Calculated properties

We ran HSE06 hybrid DFT on the (010) surface of cadmium metavanadate (CdV2O6) (C2/m, no. 12) (3.6 Å thick layer) and found that its theoretical minimum vertical band gap is 4.142 eV.

When La_{Ta} in tantalum nickel sulfide (Ta2NiS5) (Cmcm, no. 63) (25% La doping) is calculated with PBE+D3(BJ), the a is 3.462 Å, the unit-cell edge length b is 11.42 Å, the lattice constant c is 16.16 Å, the mean dopant–neighbour distance over the 8 closest atoms is 2.975 Å and the volumetric strain based on volume per atom is 5.335 %.

We ran MACE-MPA-0 (machine-learned potential) on Vac_{O}^0 (site 4 of 4) in Mg3Zn5O8 (Imm2, no. 44) (32-atom simulation cell, with respect to the elemental phases) and found that its defect formation enthalpy ΔHf is 4.60 eV.

We ran r2SCAN meta-GGA on fluorite-type NbH2 (Fm-3m) and found that its density of states within about 0.4 eV of the Fermi energy is 0.343 states/eV per atom.